Computed values

When Ba2Ag6ZnGa in R-3m is calculated with r2SCAN meta-GGA, the volume is 25 Å³ per atom.
When La3Pt3Zn in Cmcm is calculated with r2SCAN meta-GGA, the formation energy is -1.1 eV per atom.
We ran r2SCAN meta-GGA on NiRuIn2 in P4/mmm and found that its plasma frequency is 4.55 eV, its rms Fermi velocity is 5.34 ×10⁵ m/s, its resistivity times mean free path is 14.7 ×10⁻¹⁶ Ω m², its lowest plasma frequency is 4.07 eV, its highest plasma frequency is 4.78 eV and its resistivity times mean free path along best axis is 13.5 ×10⁻¹⁶ Ω m².
We ran r2SCAN meta-GGA on Sc3Al in Immm and found that its formation energy is -0.2 eV per atom.
We ran r²SCAN+U on NiMnV2O7 in C2 and found that its electron density of states mass is 5.5 m_e, its effective density of conduction states at 300 K is 3.2e+20 per cm³, its distance to the next conduction band of its spin is 0.04 eV, its hole mass is 12 m_e, its hole density of states mass is 11 m_e and its effective density of valence states at 300 K is 9.2e+20 per cm³.
When WCo3 in I4/mmm is calculated with r2SCAN meta-GGA, the permittivity at 633 nm (ε1) is 8.7 and the permittivity at 633 nm (ε2) is 32.
When Pd8P2Te in C2/m is calculated with r2SCAN meta-GGA, the elastic constant (C11) is 171 GPa, the elastic constant (C12) is 121 GPa, the elastic constant (C13) is 117 GPa, the elastic constant (C22) is 182 GPa, the elastic constant (C23) is 131 GPa and the elastic constant (C33) is 201 GPa.
When Cr2B in C2/m is calculated with r2SCAN meta-GGA, the bulk modulus is 300 GPa.
When CaLaMg2In2 in P-3m1 is calculated with r2SCAN meta-GGA, the formation energy is -0.5 eV per atom.
When Sc5ZnIn3 in P63/mcm is calculated with r2SCAN meta-GGA, the nearest neighbours (Sc–Zn) is 2.83 Å, the nearest neighbours (Sc–In) is 2.93 Å and the nearest neighbours (Sc–Sc) is 3.11 Å.
We ran r2SCAN meta-GGA on BaCuIn6 in P4/mmm and found that its resistivity times mean free path along worst axis is 32.3 ×10⁻¹⁶ Ω m².
We ran HSE06 hybrid DFT on BiMnAlO5 in Pbam and found that its calculated least direct gap is 2.19 eV and its calculated band gap with spin-orbit coupling is 2.11 eV.
When CoSeCl in P21/m is calculated with HSE06 hybrid DFT, the calculated least direct gap is 2.47 eV and the calculated band gap with spin-orbit coupling is 2.06 eV.
We ran r2SCAN meta-GGA on Hf4GaAl in P4/mcc and found that its resistivity times mean free path along worst axis is 18.7 ×10⁻¹⁶ Ω m².
When CsBeCrS3 in Cmcm is calculated with r2SCAN meta-GGA, the Neel temperature is 46 K, the mean field temperature is 126 K, the Curie Weiss temperature is 75 K, the magnon bandwidth is 39 meV and the fastest magnon speed is 5.3 km/s.
When SrIr2B2 in Fddd is calculated with r2SCAN meta-GGA, the reflectance (450 nm) is 41 %, the reflectance (550 nm) is 40 %, the reflectance (633 nm) is 41 % and the reflectance (650 nm) is 41 %.
We ran r²SCAN+rVV10 on C28H32N16 in P-1 and found that its volume is 9 Å³ per atom.
When K2PaNpO6 in Fm-3m is calculated with r2SCAN meta-GGA, the mean Bader charge (K) is 0.85 e, the mean Bader charge (Pa) is 2.95 e, the mean Bader charge (Np) is 2.70 e and the mean Bader charge (O) is -1.23 e.
When Ca2TmBiO6 in R3 is calculated with r2SCAN meta-GGA, the formation energy is -2.7 eV per atom.
When Na5Dy4Si4O16F in I-4 is calculated with r²SCAN shifted to the HSE06 gap, the refractive index at long wavelengths is 1.70, the electronic permittivity is 2.87, the refractive index at 589 nm is 1.71, the birefringence at long wavelengths is 0.007, the birefringence at 589 nm is 0.007 and the Abbe number is 63.
We ran r²SCAN+rVV10 on BiSbF8 in P21/m and found that its field gradient Vzz (Bi) is 31.7 ×10²¹ V/m², its field gradient's asymmetry (Bi) is 0.27, its quadrupole coupling size (Bi) is 323 MHz, its highest NQR line (Bi) is 53.5 MHz, its field gradient Vzz (Sb) is 3.88 ×10²¹ V/m² and its field gradient's asymmetry (Sb) is 0.32.
When TiNbNi in Fddd is calculated with r2SCAN meta-GGA, the magnetisation is 0.053 T and the spin polarisation at Fermi level is -15 %.
When Ca7CrN6 in Pbcn is calculated with r2SCAN meta-GGA, the electron mass (along c) is 2.3 m_e, the electron mass (along a) is 3.1 m_e and the electron mass (along b) is 5.2 m_e.
When Sr2MnRhO6 in I4/m is calculated with r2SCAN meta-GGA, the Curie temperature is 225 K, the mean field temperature is 259 K, the Curie Weiss temperature is 259 K and the magnon bandwidth is 46 meV.
We ran r2SCAN meta-GGA on Sr4SnBi in P4/mmm and found that its reflectance (450 nm) is 38 %, its reflectance (550 nm) is 32 %, its reflectance (633 nm) is 31 % and its reflectance (650 nm) is 30 %.
We ran r2SCAN meta-GGA on MgTaPd2 in P4/mmm and found that its field gradient Vzz (Mg) is 0.08 ×10²¹ V/m², its field gradient's asymmetry (Mg) is 0.00, its quadrupole coupling size (Mg) is 0.408 MHz, its highest NQR line (Mg) is 0.122 MHz, its field gradient Vzz (Pd) is 1.52 ×10²¹ V/m² and its field gradient's asymmetry (Pd) is 0.00.
When YSc2Ag3 in P4/mmm is calculated with r2SCAN meta-GGA, the elastic constant (C11) is 110 GPa, the elastic constant (C12) is 69.2 GPa, the elastic constant (C13) is 68.1 GPa, the elastic constant (C33) is 115 GPa, the elastic constant (C44) is 38.6 GPa and the elastic constant (C66) is 42.7 GPa.
We ran r2SCAN meta-GGA on LaRhAl4Ge2 in P4/mmm and found that its interband ε2 (0.5 eV) is 40, its interband ε2 (0.75 eV) is 25, its interband ε2 (1 eV) is 24, its interband ε2 (1.25 eV) is 27, its interband ε2 (1.5 eV) is 29 and its interband ε2 (2 eV) is 24.
We ran r²SCAN+rVV10 on K2ZnSiTe4 in I-42m and found that its mean Bader basin volume (K) is 21.0 Å³, its mean Bader basin volume (Zn) is 16.7 Å³, its mean Bader basin volume (Si) is 16.1 Å³ and its mean Bader basin volume (Te) is 43.5 Å³.
We ran r2SCAN meta-GGA on SrAg2GaGe in I4mm and found that its reflectance (450 nm) is 44 %, its reflectance (550 nm) is 54 %, its reflectance (633 nm) is 53 % and its reflectance (650 nm) is 54 %.
We ran r²SCAN+rVV10 on Pb5GeSe6 in C2/m and found that its formation energy is -0.6 eV per atom.
We ran r2SCAN meta-GGA on Co3IrAl4 in P4/mmm and found that its sizes of spin moments (with spin-orbit coupling, Co) is 0.59 μB and its net spin moment (with spin-orbit coupling) is 0.35 μB per formula unit.